{"formula": "a-In–Ga–Zn–O with cation ratio In:Ga:Zn = 2:1:1", "case": "metal with a share of the trapped electrons at interstitial H (charge -1; with two electrons trapped on metals)", "xc": "r2SCAN meta-GGA", "remark": "such values missed their lab check, which had only other elements; a learned potential made the glass; most sites may ionize in a larger cell; some sites aren't minima in HSE06; most sites include a lasting rearrangement of the glass; most sites are probably less stable than at charge +1", "site-averaged magnitude of C_Q for ¹¹⁵In (45 sites with In in that position) [MHz]": 266, "smallest ¹¹⁵In NMR quadrupolar coupling magnitude C_Q among 45 sites where the atom in question is indium [MHz]": 114, "largest absolute ¹¹⁵In quadrupole coupling constant C_Q among 45 sites where the atom is In [MHz]": 519, "spread (1 s.d.) in the absolute value of the nuclear quadrupole coupling constant C_Q of ¹¹⁵In among 45 sites where the atom is indium [MHz]": 91, "absolute value of C_Q(¹¹⁵In), averaged over the 10 sites with 3-fold oxygen coordination [MHz]": 329, "absolute value of C_Q(¹¹⁵In), averaged over the 24 sites with 4-fold oxygen coordination [MHz]": 253}
{"formula": "amorphous In-Ga-Zn oxide (In:Ga:Zn = 3:2:1)", "case": "metal with a share of the trapped electrons at an O vacancy holding one H (charge -1; with two electrons trapped on metals)", "xc": "LAK on r²SCAN geometries", "remark": "such values missed their lab check, which had only other elements; a learned potential made the glass; most sites may ionize in a larger cell; some sites include a lasting rearrangement of the glass; most sites are probably less stable than at charge +1", "site-averaged magnitude of C_Q for ¹¹⁵In (39 sites with In in that position) [MHz]": 257, "smallest ¹¹⁵In NMR quadrupolar coupling magnitude C_Q among 39 sites where the atom in question is indium [MHz]": 125, "largest absolute ¹¹⁵In quadrupole coupling constant C_Q among 39 sites where the atom is In [MHz]": 429, "spread (1 s.d.) in the absolute value of the nuclear quadrupole coupling constant C_Q of ¹¹⁵In among 39 sites where the atom is indium [MHz]": 83, "absolute value of C_Q(¹¹⁵In), averaged over the 10 sites with 3-fold oxygen coordination [MHz]": 327, "absolute value of C_Q(¹¹⁵In), averaged over the 14 sites with 4-fold oxygen coordination [MHz]": 257}
{"formula": "a-In–Ga–Zn–O with cation ratio In:Ga:Zn = 1:2:1", "case": "metal with a share of the trapped electrons at interstitial H (charge -1; with two electrons trapped on metals)", "xc": "r2SCAN meta-GGA", "remark": "such values missed their lab check, which had only other elements; a learned potential made the glass; some sites may ionize in a larger cell; most sites include a lasting rearrangement of the glass; most sites are probably less stable than at charge +1", "site-averaged magnitude of C_Q for ¹¹⁵In (27 sites with In in that position) [MHz]": 339, "smallest ¹¹⁵In NMR quadrupolar coupling magnitude C_Q among 27 sites where the atom in question is indium [MHz]": 200, "largest absolute ¹¹⁵In quadrupole coupling constant C_Q among 27 sites where the atom is In [MHz]": 527, "spread (1 s.d.) in the absolute value of the nuclear quadrupole coupling constant C_Q of ¹¹⁵In among 27 sites where the atom is indium [MHz]": 78, "absolute value of C_Q(¹¹⁵In), averaged over the 9 sites with 3-fold oxygen coordination [MHz]": 373, "absolute value of C_Q(¹¹⁵In), averaged over the 13 sites with 4-fold oxygen coordination [MHz]": 315}
{"formula": "non-crystalline In2O3", "case": "metal with a share of the trapped electrons at interstitial H (charge -1; with two electrons trapped on metals)", "xc": "LAK on r²SCAN geometries", "remark": "such values missed their lab check, which had only other elements; a learned potential made the glass; most sites may ionize in a larger cell; some sites aren't minima in HSE06; most sites include a lasting rearrangement of the glass; most sites are probably less stable than at charge +1", "site-averaged magnitude of C_Q for ¹¹⁵In (63 sites with In in that position) [MHz]": 234, "smallest ¹¹⁵In NMR quadrupolar coupling magnitude C_Q among 63 sites where the atom in question is indium [MHz]": 59, "largest absolute ¹¹⁵In quadrupole coupling constant C_Q among 63 sites where the atom is In [MHz]": 447, "spread (1 s.d.) in the absolute value of the nuclear quadrupole coupling constant C_Q of ¹¹⁵In among 63 sites where the atom is indium [MHz]": 82, "absolute value of C_Q(¹¹⁵In), averaged over the 10 sites with 3-fold oxygen coordination [MHz]": 316, "absolute value of C_Q(¹¹⁵In), averaged over the 41 sites with 4-fold oxygen coordination [MHz]": 228}
{"formula": "a-In–Ga–Zn–O with cation ratio In:Ga:Zn = 2:1:2", "case": "nearest metal to an H on metal at an O vacancy holding two H (charge 0)", "xc": "r2SCAN meta-GGA", "remark": "such values missed their lab check, which had only other elements; a learned potential made the glass; some sites include a lasting rearrangement of the glass", "site-averaged magnitude of C_Q for ¹¹⁵In (7 sites with In in that position) [MHz]": 282, "smallest ¹¹⁵In NMR quadrupolar coupling magnitude C_Q among 7 sites where the atom in question is indium [MHz]": 113, "largest absolute ¹¹⁵In quadrupole coupling constant C_Q among 7 sites where the atom is In [MHz]": 471, "spread (1 s.d.) in the absolute value of the nuclear quadrupole coupling constant C_Q of ¹¹⁵In among 7 sites where the atom is indium [MHz]": 133}
{"formula": "a-In–Ga–Zn–O with cation ratio In:Ga:Zn = 2:3:1", "case": "metal with a share of the trapped electrons at an O vacancy holding one H (charge -1; with two electrons trapped on metals)", "xc": "LAK on r²SCAN geometries", "remark": "such values missed their lab check, which had only other elements; a learned potential made the glass; some sites may ionize in a larger cell; some sites aren't minima in HSE06; some sites include a lasting rearrangement of the glass; most sites are probably less stable than at charge +1", "site-averaged magnitude of C_Q for ¹¹⁵In (26 sites with In in that position) [MHz]": 257, "smallest ¹¹⁵In NMR quadrupolar coupling magnitude C_Q among 26 sites where the atom in question is indium [MHz]": 91, "largest absolute ¹¹⁵In quadrupole coupling constant C_Q among 26 sites where the atom is In [MHz]": 403, "spread (1 s.d.) in the absolute value of the nuclear quadrupole coupling constant C_Q of ¹¹⁵In among 26 sites where the atom is indium [MHz]": 78, "absolute value of C_Q(¹¹⁵In), averaged over the 6 sites with 3-fold oxygen coordination [MHz]": 304, "absolute value of C_Q(¹¹⁵In), averaged over the 14 sites with 4-fold oxygen coordination [MHz]": 248}
{"formula": "a-In–Ga–Zn–O with cation ratio In:Ga:Zn = 1:1:4", "case": "metal with a share of the trapped electrons at interstitial H (charge -1; with two electrons trapped on metals)", "xc": "HSE06 on r²SCAN geometries", "remark": "such values missed their lab check, which had only other elements; a learned potential made the glass; some sites may ionize in a larger cell; some sites aren't minima in HSE06; some sites include a lasting rearrangement of the glass; most sites are probably less stable than at charge +1", "absolute value of C_Q(¹¹⁵In), averaged over the 3 sites with 5-fold oxygen coordination [MHz]": 292}
{"formula": "amorphous InGaO_x (In/Ga = 3/1)", "case": "metal atom (of those within 4 Å) whose 1s level changes most at interstitial H (charge +1)", "xc": "r2SCAN meta-GGA", "remark": "such values missed their lab check, which had only other elements; a learned potential made the glass; some sites include a lasting rearrangement of the glass", "site-averaged magnitude of C_Q for ¹¹⁵In (25 sites with In in that position) [MHz]": 181, "smallest ¹¹⁵In NMR quadrupolar coupling magnitude C_Q among 25 sites where the atom in question is indium [MHz]": 55, "largest absolute ¹¹⁵In quadrupole coupling constant C_Q among 25 sites where the atom is In [MHz]": 329, "spread (1 s.d.) in the absolute value of the nuclear quadrupole coupling constant C_Q of ¹¹⁵In among 25 sites where the atom is indium [MHz]": 64, "absolute value of C_Q(¹¹⁵In), averaged over the 8 sites with 5-fold oxygen coordination [MHz]": 171, "absolute value of C_Q(¹¹⁵In), averaged over the 15 sites with 6-fold oxygen coordination [MHz]": 186}